monoclinic Sr₂HfZrO₆ (strontium hafnium zirconium oxide) (space group P2₁/c, no. 14) / HSE06 / calculated min. direct gap 5.61 eV / density 6.55 g/cm^3 / energy above the convex hull of competing phases 0 meV per atom
monoclinic InBa₂BS₅ (space group Cm, no. 8) / r2SCAN / density 3.89 g/cm^3 / energy above the convex hull of competing phases 78 meV per atom / atomisation energy per atom 4.51 eV atom⁻¹
trigonal RbK₃Pt₂C₄ (rubidium potassium platinum carbide) (space group P3̄m1, no. 164) / HSE06 / calculated energy gap 1.60 eV
cubic MnCoIrSb (manganese cobalt iridium antimonide) (space group F4̄3m, no. 216) / r2SCAN / density 11.93 g/cm^3 / atomisation energy per atom 4.61 eV atom⁻¹ / DOS at EF 0.22 per eV per atom